First-principles data

interstitial H near the interface of SiO2 on 4H-SiC(1-100) (1.8 Å into the amorphous SiO2 from interface 1, bonded to 1 O at charge +1, bonded to 1 O at charge -1) was studied in HSE06 (remark: one site in one model; the H stays a proton, with its electrons on the stack's own atoms; this method missed its lab check), where its ε(0/-1) − E_VBM, a-SiO2 equals 3.81 eV and its (0/-1) charge transition level below the CBM of amorphous SiO2 equals 3.66 eV.
an O vacancy near the interface of monoclinic HfO2(001) on amorphous SiO2 (site bonded to 2 Hf atoms, 0.7 Å on the monoclinic HfO2 side of interface 1) was studied in HSE06 (remark: one site in one model; this method missed its lab check), where its ε(+1/0) − E_VBM, a-SiO2 equals 5.06 eV and its (+1/0) charge transition level below the CBM of amorphous SiO2 equals 2.42 eV.